compound & space group & system & theory & remark & result \\
\hline
rhombohedral Fe9ScY2 & R-3m & - & DFT (r2SCAN) & - & formation energy 0.00 eV per atom \\
cubic NbMnBa2O6 & Fm-3m & spins alternating (001) planes & DFT (r2SCAN) & - & density of states within about 0.4 eV of the Fermi level 0.073 states/eV per atom; largest spin moment on one atom 3.680 μB; energy relative to the ferromagnetic start -69.76 meV per Mn atom \\
Ta3CdN & Cmcm & - & hybrid DFT (HSE06) & doubtful: it includes the strain energy of another functional's geometry & formation energy -0.43 eV per atom \\
tetragonal Cu2Pt9Cr & P4/mmm & - & DFT-LDA & - & density of states within about 0.4 eV of the Fermi level 1.043 states/eV per atom; spin polarisation near the Fermi level 15.65 %; largest spin moment on one atom 2.130 μB \\
cubic Ca3PbO4 & Pm-3m & - & DFT (r2SCAN) & - & elastic constant C44 58.55 GPa; Poisson's ratio (Hill average) 0.258; longitudinal speed of sound in a polycrystal 6.045 km/s; transverse speed of sound in a polycrystal 3.453 km/s; elastic Debye temperature 462.9 K \\
AuGeSb & F-43m & - & r2SCAN-L & - & reflectance at 589 nm 68.93 %; refractive index at 589 nm 2.838; extinction coefficient at 589 nm 4.670; refractive index at 193 nm 0.759; extinction coefficient at 193 nm 2.232 \\
MnInGe & I4mm & - & DFT (r2SCAN) & - & density of states within about 0.2 eV of the Fermi level 0.585 states/eV per atom; mean Fermi velocity 6.508 10⁵ m/s; spin polarisation near the Fermi level -45.95 %; largest spin moment on one atom 3.563 μB \\
orthorhombic zinc silicon nitride & Pna21 & +5.4% shear strain between [100] and [010] & v2-sregTM & - & calculated band gap 3.40 eV \\